Compound, System, Functional, Remark, Result
the reaction Zn(N(CH3)2)(C2H5)* → Zn(C2H5)* + N(CH3)2* on Mo(110), -, harmonic transition-state theory on rev-vdW-DF2, "this method missed its lab check on barriers; only an estimate, as no saddle converged", "log10 of the forward rate constant in s⁻¹ (200 °C) 10.5; log10 of the forward rate constant in s⁻¹ (300 °C) 10.7; log10 of the forward rate constant in s⁻¹ (400 °C) 10.9; log10 of the backward rate constant in s⁻¹ (300 °C, per site at unit coverages) 6.8; log10 of the reaction probability per collision from the gas (300 °C) 0.0"
reaction Ru(C6H6)* + O* → Ru* + cyclo[CH(O)CHCHCHCHCH]* on Ru(10-11), -, harmonic transition-state theory on r2SCAN+rVV10//rev-vdW-DF2, "the same calculation in rev-vdW-DF2 missed its lab check on barriers; the saddle is only one stage's, and another may be higher; DFT didn't follow the whole path", "log10 of the forward rate constant in s⁻¹ (200 °C, per site at unit coverages) -13.1; log10 of the forward rate constant in s⁻¹ (300 °C, per site at unit coverages) -8.4; log10 of the forward rate constant in s⁻¹ (400 °C, per site at unit coverages) -5.2; log10 of the backward rate constant in s⁻¹ (300 °C, per site at unit coverages) -0.5"
reaction RhCp(CO)2* + O* → RhCp(CO)* + CO2* on Rh(111) precovered with 5.1 O per nm², 1.57 nm² of surface per periodic cell, harmonic transition-state theory on optB88-vdW//rev-vdW-DF2, "the same calculation in rev-vdW-DF2 missed its lab check on clean surfaces' barriers; the barrier may be too high, as the path starts above the reactants' lowest state; may be too fast, as any rise to the separated fragments isn't counted", "log10 of the forward rate constant in s⁻¹ (200 °C, per site at unit coverages) -1.4; log10 of the forward rate constant in s⁻¹ (300 °C, per site at unit coverages) 1.2; log10 of the forward rate constant in s⁻¹ (400 °C, per site at unit coverages) 3.0"